Simulation summary

hexagonal Zr2ThI6 (P6_3/mcm) | r2SCAN+rVV10 | formation energy -1.07 eV atom⁻¹
trigonal ZrCs2F6 (P-3m1) | DFT (PBEsol) | formation energy -3.43 eV atom⁻¹
CuNbI2Cl6 (Cm) | r2SCAN+rVV10 | formation energy -1.02 eV atom⁻¹
tetragonal ZrLaSb (P4/nmm) | r2SCAN+rVV10 | formation energy -0.98 eV atom⁻¹
monoclinic AgPI2F6 (P2/m) | DFT (r2SCAN) | formation energy -1.96 eV atom⁻¹
monoclinic Ge2SeS (P2_1/m) | HSE06+D3 | formation energy -0.28 eV atom⁻¹
hexagonal HgCsCl3 (P6_3/mmc) | DFT (r2SCAN) | formation energy -1.42 eV atom⁻¹
orthorhombic SnBa2Br3Cl3 (Pnma) | HSEsol | formation energy -2.08 eV atom⁻¹
trigonal Mg2GeTeBr4 (P-3m1) | DFT (r2SCAN) | formation energy -1.30 eV atom⁻¹
monoclinic SnP4F2 (Pm) | optB86b-vdW | formation energy -0.94 eV atom⁻¹
triclinic CsAsCl4 (P-1) | r2SCAN+rVV10 | formation energy -1.36 eV atom⁻¹
monoclinic As2O3 (P2_1) | r2SCAN+rVV10 | formation energy -1.26 eV atom⁻¹; vs lab value: As2O3 (claudetite (monoclinic), P21/c): formation enthalpy -654.8 kJ/mol
monoclinic BiAg2TeI3 (Cm) | r2SCAN+rVV10 | formation energy -0.28 eV atom⁻¹
rhombohedral BaSrC2O6 (R3m) | r2SCAN+rVV10 | formation energy -2.47 eV atom⁻¹
filled skutterudite Os4CeP12 | r2SCAN+rVV10 | formation energy -0.72 eV atom⁻¹
monoclinic NiMnO5As (C2/c) | DFT (r2SCAN) | formation energy -1.54 eV atom⁻¹